We ran r²SCAN+rVV10 on a (110) slab of tetragonal Co2Cu5 (No. 139) (t_film = 8.8 Å) and found that its magnetic moment is 0.53 μB/atom. We ran DFT (r2SCAN) on the (10-10) surface of CoPd (P-3m1) (6.8 Å film) and found that its magnetic moment is 1.15 μB/atom. We ran DFT (PBEsol) on the (100) surface of Zn2VO4 (C2/m) (5.1 Å film) and found that its magnetic moment is 0.14 μB/atom. When a (001) slab of orthorhombic FeCo2Al8 (No. 71) (t_film = 15.9 Å) is calculated with DFT (PBEsol) (remark: not the ground state), the magnetic moment is 0.05 μB/atom. We ran DFT (PBEsol) on the (001) surface of HoVO4 (I41/a) (11.1 Å film) and found that its magnetic moment is 0.67 μB/atom. When a film with its surfaces parallel to the (100) planes of BaMnFeP2 (thickness of about 8 Å, with substitution of the outermost Mn by V) is calculated with DFT (PBEsol), the magnetic moment is 0.61 μB/atom. When a (11-20) slab of hexagonal TiMnSb (No. 194) (t_film = 4.5 Å) is calculated with DFT (LDA) (remark: doubtful), the magnetic moment is 0.78 μB/atom. When RhMnSe4 (P-1) is calculated with r²SCAN+rVV10, the magnetic moment is 0.46 μB/atom. When a (11-20) slab of trigonal Fe2Co3Pd3 (No. 156) (t_film = 5.3 Å) is calculated with HISS, the magnetic moment is 1.68 μB/atom. We ran mBEEF on rhombohedral TiCo2Al2 (No. 160) and found that its magnetic moment is 0.42 μB/atom. We ran GAM on the (001) surface of Ni2PtF8 (C2/m) (8.3 Å film) (remark: not the ground state) and found that its magnetic moment is 0.36 μB/atom. We ran HSE12s on monoclinic NbVSe4 (No. 12) and found that its magnetic moment is 0.33 μB/atom. We ran DFT (LDA) on monoclinic MoGaO3 (No. 15) (remark: not the ground state) and found that its magnetic moment is 0.33 μB/atom. We ran optPBE-vdW on a (100) slab of tetragonal Rh3Ni (No. 139) (t_film = 7.4 Å) and found that its magnetic moment is 0.00 μB/atom. We ran MS0 on β-cobalt and found that its magnetic moment is 1.70 μB/atom. As measured, it has a saturation moment per atom of 1.7 μB (fcc, approximate value). We ran r²SCAN+D3(BJ)-ATM on a (100) slab of orthorhombic Nb2TiVO8 (No. 65) (t_film = 9.9 Å) and found that its magnetic moment is 0.25 μB/atom. We ran DFT (PBEsol) on monoclinic FeCu4Se3S (No. 8) and found that its magnetic moment is 0.44 μB/atom. When MoMn2B4 (Immm) is calculated with BEEF-vdW, the magnetic moment is 0.49 μB/atom. When tetragonal Ta2MnOs (No. 123) is calculated with LAK, the magnetic moment is 0.00 μB/atom. We ran HISS on a (100) slab of tetragonal PdCrO4 (No. 109) (t_film = 9.5 Å) and found that its magnetic moment is 0.22 μB/atom. We ran vdW-DF2 on orthorhombic V3CrAl5 (No. 44) (remark: doubtful: the cell isn't fully relaxed) and found that its magnetic moment is 0.10 μB/atom. We ran DFT (r2SCAN) on Co3Se4 (C2/m) and found that its magnetic moment is 0.35 μB/atom. We ran PBEsol+SOC on a (10-10) slab of trigonal Li3CeSb2 (No. 164) (t_film = 15.7 Å) and found that its magnetic moment is 0.15 μB/atom. We ran DFT (r2SCAN) on monoclinic Fe5Co3Pd2 (No. 12) and found that its magnetic moment is 2.10 μB/atom.